Calculated properties

When silicon (111), monolayer hydrogen-terminated (one H per top Si atom), after 0.9 H per nm² are replaced by fluorine (in-plane supercell area: 1.15 nm2) is calculated with r2SCAN+rVV10 (remark: from a provisional projection), the baseline mean ICOHP per surviving Si–Si back bond, prior to modification, surface Si that goes on to bond 1 added F is -5.55 eV and the mean ICOHP of the intact Si–Si back bonds after modification, for surface Si bonded to 1 added F is -5.70 eV.